First-principles data

[r²SCAN] BaSrCuGa (R3m): formation energy = -0.26 eV/atom